Calculated properties

Compound & Case & Functional & Remark & Result \\
\hline
distorted cubic TaN(100) without adsorbates & intact adsorbed trisilylamine, coverage 0.65 per nm² & r2SCAN on r2SCAN+rVV10 geometries & the thin slab distorts; the surface is metastable, as it has a lower form; at best metastable, as a reacted form is lower; a bond of the surface opens & electron work function (EWF) with adsorbate 3.47 eV \\
reaction Si₂Cl₆* → 2 SiCl₃* on Si-terminated NbSi₂(101̄2) precovered with 7.8 Cl per nm² & 1.53 nm² cell & rev-vdW-DF2 & this method missed its lab check on clean surfaces' barriers; the surface itself rearranges; counts from the reactant's rearranged layer; the top may be too high, as its layer is in a higher form than the reactant's; the clean surface's value is doubtful; only an estimate, as no saddle converged & change in apparent activation energy relative to the clean surface, both measured from the gas phase 4.01 eV \\